Computed values

Compound	System	Method	Remark	Result
free-standing Hf₀.₅Zr₀.₅O₂ slab (parent phase: tetragonal P42/nmc, orientation: (101), cation layers: 2)	indices in the a, b, c = 3.6, 3.6, 5.2 Å setting, Hf/Zr alternating plane by plane, adsorbate-free	HSE06 on r2SCAN+rVV10 geometries	not checked against measurements; the k-mesh can miss a band edge	electron affinity (from the bulk band edge, face with the higher vacuum level) 2.43 eV; electron affinity (from the bulk band edge, face with the lower vacuum level) 2.40 eV
free-standing (-111) slab of monoclinic (P21/c) ZrO₂ with 5 cation layers	1 NH₃(ads) per side per cell, cell area 44 Å²	r2SCAN+rVV10	not checked against measurements; sensitive to the arrangement of H; the k-mesh can miss a band edge	electron affinity (from the bulk band edge, mean of both faces) 1.54 eV
a free-standing (111) film of 5 cation layers cut from polar orthorhombic (Pca21) HfO2	polar axis c, with 1 HCl taken up on each face per 45 Å² cell	r2SCAN+rVV10	not checked against measurements; sensitive to the arrangement of H; the k-mesh can miss a band edge	electron affinity (from the bulk band edge, polarization's positive face) 1.89 eV; electron affinity (from the bulk band edge, polarization's negative face) 4.25 eV